Calculated properties

DFT (r2SCAN) predicts that Ba₅In₄ (#12) has a formation energy per atom of -0.50 eV atom⁻¹. r²SCAN+U gives Cs₂F₇Pu₂ (#65) a formation energy per atom of -3.57 eV atom⁻¹. r²SCAN+U predicts that O₁₂Sr₄Ta₃V (#229) has a formation energy per atom of -3.25 eV atom⁻¹. DFT (r2SCAN) gives Ag₅Al₃ (#12) a formation energy per atom of -0.03 eV atom⁻¹. DFT (r2SCAN) predicts that BaF₆KRh (#216) has a formation energy per atom of -2.95 eV atom⁻¹. DFT (r2SCAN) predicts that Ag7PS6 (P213) has a formation energy per atom of -0.22 eV atom⁻¹. DFT (r2SCAN) gives B₂CoNi (#38) a formation energy per atom of -0.25 eV atom⁻¹. DFT (r2SCAN) predicts that CuO₃V (#204) has a formation energy per atom of -1.84 eV atom⁻¹. DFT (r2SCAN) gives SnTa (#198) a formation energy per atom of 0.05 eV atom⁻¹. r²SCAN+rVV10 predicts that C2H12ClNNa2O8P2 (P21/m) has a formation energy per atom of -1.24 eV atom⁻¹. r²SCAN+rVV10 predicts that BiSn (#12) has a formation energy per atom of 0.09 eV atom⁻¹. DFT (r2SCAN) predicts that BiCSc₂ (#194) has a formation energy per atom of -0.78 eV atom⁻¹. DFT (r2SCAN) predicts that YCu6In6 (Immm) has a formation energy per atom of -0.19 eV atom⁻¹. DFT (r2SCAN) gives AlHf₂Ir₂Ni₂Zn (#115) a formation energy per atom of -0.73 eV atom⁻¹. r²SCAN+U gives natrochalcite-type H₃Mo₂NaNi₂O₁₀ a formation energy per atom of -1.66 eV atom⁻¹. DFT (r2SCAN) predicts that CuFe₂Zr₆ (#71) has a formation energy per atom of 0.03 eV atom⁻¹. DFT (r2SCAN) gives Mg₈Pd₂Pt (#12) a formation energy per atom of -0.49 eV atom⁻¹. DFT (r2SCAN) predicts that B₆La₃Ru₈ (#69) has a formation energy per atom of -0.48 eV atom⁻¹. DFT (r2SCAN) predicts that Au₃Ca₃Pt (#12) has a formation energy per atom of -0.83 eV atom⁻¹. DFT (r2SCAN) gives AlRu₃Sc₄ (#166) a formation energy per atom of -0.61 eV atom⁻¹. DFT (r2SCAN) predicts that Ni₆Y₃Zn₅ (#71) has a formation energy per atom of -0.38 eV atom⁻¹. r²SCAN+rVV10 predicts that C12H10Cl2NNaO5 (P-1) has a formation energy per atom of -0.45 eV atom⁻¹. DFT (r2SCAN) predicts that BaCa2Mg3 (P4/mmm) has a formation energy per atom of -0.06 eV atom⁻¹. r²SCAN+rVV10 gives CaCdCl₆Cs₂ (#225) a formation energy per atom of -2.28 eV atom⁻¹. DFT (r2SCAN) predicts that NaCl3 (Pm-3n) has a formation energy per atom of -0.78 eV atom⁻¹. DFT (r2SCAN) predicts that Au₃CuTi₄ (#99) has a formation energy per atom of -0.38 eV atom⁻¹. r²SCAN+rVV10 gives BiSc₃Te₂ (#71) a formation energy per atom of -1.16 eV atom⁻¹. DFT (r2SCAN) predicts that WNi4Cu (C2/m) has a formation energy per atom of 0.04 eV atom⁻¹. r²SCAN+U gives K₂Mn₃(SO₄)₃(OH)₂·2H₂O (#36) a formation energy per atom of -1.72 eV atom⁻¹. DFT (r2SCAN) predicts that CeAmIn6 (P4/mmm) has a formation energy per atom of -0.51 eV atom⁻¹. DFT (r2SCAN) predicts that Au2ZnGa2 (P63/mmc) has a formation energy per atom of -0.19 eV atom⁻¹. r²SCAN+U predicts that CrO₄Ti (#13) has a formation energy per atom of -2.62 eV atom⁻¹.